r2SCAN run on hexagonal Zr6CrTe2 in P-62m, hexagonal finished: modulus of rigidity = 50.2 GPa, elastic modulus = 130 GPa, Poisson's ratio = 0.30, density = 7.23 g/cm3, bulk modulus (K) = 105 GPa, AU = 0.46
r2SCAN run on Fe3Ir in P4/mmm finished: interband ε2 at 0.5 eV = 56, interband ε2 at 0.75 eV = 46, interband ε2 at 1 eV = 30, interband ε2 at 1.25 eV = 29, interband ε2 at 1.5 eV = 23, interband ε2 at 2 eV = 21
r²SCAN shifted to the HSE06 gap run on orthorhombic Sr2AgNpS5 in Cmc21, orthorhombic finished: theoretical excess of the optical onset over the energy gap = 0.16 eV, photon energy at which the direct absorption coefficient reaches 10 μm⁻¹ = 1.20 eV, α_dir(589 nm) = 17 per μm, ideal solar cell efficiency for a 0.5 μm thick absorber with direct absorption only = 24.4 %
r2SCAN run on trigonal Cs3KHg2H8 in P-3m1, trigonal finished: V/N = 23 A^3/atom
r2SCAN run on monoclinic Ba2Pd2Cu in C2/c, monoclinic finished: D(EF) = 0.38 per eV per atom
r²SCAN+rVV10 shifted to the HSE06 gap run on monoclinic Na2PbUSe4 in P2/m, monoclinic finished: theoretical excess of the optical onset over the energy gap = 0.37 eV, photon energy at which the direct absorption coefficient reaches 10 μm⁻¹ = 2.64 eV, α_dir(589 nm) = 0.083 per μm, ideal solar cell efficiency for a 0.5 μm thick absorber with direct absorption only = 13.7 %
r²SCAN+rVV10 run on Ba8BiP4 in C2/m finished: bismuth electric field gradient (Vzz) = -39.7 ×10²¹ V/m², electric field gradient asymmetry η at the bismuth nucleus = 0.11, Bi quadrupolar coupling magnitude = 405 MHz, frequency of the uppermost Bi NQR line = 67.4 MHz
r²SCAN with spin–orbit coupling run on trigonal Cs3As2Cl9 in P-3m1, trigonal finished: energy separation of the spin-split valence bands = 0.00 meV, spin-splitting coefficient αVB = 0.00 eV Å, energy separation of the spin-split conduction bands = 0.00 meV, spin-splitting strength α in the conduction band = 0.00 eV Å
r2SCAN run on hexagonal Ni7Ga2Ge2 in P-6m2, hexagonal finished: N_3d(EF) of Ni in states/(eV·Ni atom) = 0.43, N_4s(EF) of Ga in states/(eV·Ga atom) = 0.029, N_4p(EF) of Ga in states/(eV·Ga atom) = 0.21, N_4s(EF) of Ge in states/(eV·Ge atom) = 0.034, N_4p(EF) of Ge in states/(eV·Ge atom) = 0.23
r2SCAN run on orthorhombic Pd5Pt6Sb in Immm, orthorhombic finished: minimum palladium–platinum bond distance d_min = 2.76 Å, closest Pt–Pt contact distance = 2.77 Å, minimum palladium–antimony bond distance d_min = 2.78 Å, closest Pd–Pd contact distance = 2.79 Å
r2SCAN run on Ba2Sr3InAl5 in P-6m2 finished: occupation n_5p per Ba atom = 6.0, band center ε_5p − EF of occupied Ba states = -14.17 eV, occupation n_5s per In atom = 1.6, band center ε_5s − EF of occupied In states = -4.82 eV, occupation n_5p per In atom = 3.4, band center ε_5p − EF of occupied In states = -0.59 eV
r2SCAN run on TiPdZnIn in F-43m finished: free-carrier plasma energy without interband screening = 4.14 eV, first (lowest) plasmon energy = 12.96 eV, opaque-surface solar absorptance α_sol = 50 %, daylight transmission at 10 nm thickness = 35 %, mean ε2 over 800–2500 nm (interband only, no Drude term) = 22
r2SCAN run on orthorhombic SrHAsO4·H2O in Pbca, orthorhombic finished: theoretical smallest valence-to-conduction band separation at the same k-point = 4.94 eV
r2SCAN run on trigonal K3InNp2O9 in P-3m1, trigonal finished: energy above the ground-state hull = 17 meV per atom, atomisation energy per atom = 5.24 eV per atom, density = 6.35 g/cm3, heat of formation with spin-orbit effects included = -2.658 eV per atom
r²SCAN+U run on rhombohedral ScTiV2O6 in R3, rhombohedral finished: occupation n_3d per Sc atom = 1.2, normalized first moment of the occupied Sc 3d projected density of states about the VBM = -5.28 eV, occupation n_3d per Ti atom = 1.9, normalized first moment of the occupied Ti 3d projected density of states about the VBM = -5.50 eV, occupation n_3d per V atom = 3.3, normalized first moment of the occupied V 3d projected density of states about the VBM = -2.16 eV
r²SCAN+rVV10 run on tetragonal Cs2K5O2Br3 in I4/mmm, tetragonal finished: splitting of the top two valence bands = 0.00 eV
r²SCAN+U run on rhombohedral GdCr3(BO3)4 in R32, rhombohedral finished: electron effective mass = 4.00 m_0
r²SCAN+U run on orthorhombic In2Cr2F7 in Cmmm, orthorhombic finished: N_5s(EF) of In in states/(eV·In atom) = 0.54, N_5p(EF) of In in states/(eV·In atom) = 0.040, N_3d(EF) of Cr in states/(eV·Cr atom) = 0.052, N_2p(EF) of F in states/(eV·F atom) = 0.041
r2SCAN run on tetragonal V5Ru4Rh in P4/mmm, tetragonal finished: net spin moment = 0.5 μB/atom
r²SCAN+rVV10 run on orthorhombic Y5In2Te2 in Cmce, orthorhombic finished: ΔHf = -1.0 eV per atom
r2SCAN run on Nb5Ga4 in P63/mcm finished: interband ε2 at 0.5 eV = 60, interband ε2 at 0.75 eV = 47, interband ε2 at 1 eV = 40, interband ε2 at 1.25 eV = 36, interband ε2 at 1.5 eV = 33, interband ε2 at 2 eV = 21
r2SCAN run on tetragonal YScGe in I4/mmm, tetragonal finished: site-resolved magnetic moment (Y) = 0.21 μ_B, site-resolved magnetic moment (Sc) = 0.25 μ_B, site-resolved magnetic moment (Ge) = -0.05 μ_B
r²SCAN+rVV10 run on Cs3SbS3 in P213 finished: S quadrupolar coupling magnitude = 24.8 MHz, frequency of the uppermost S NQR line = 12.4 MHz
HSE06 run on orthorhombic Bi2CoRuO8 in Cmmm, orthorhombic finished: theoretical bandgap energy = 0.8 eV